Calculated properties

NbTaCN [Amm2], Amm2 starting geometry by GGA-PBEsol (remark: doubtful) → electronic DOS in a window of about ±0.4 eV centered on the Fermi energy 0.436 states/eV per atom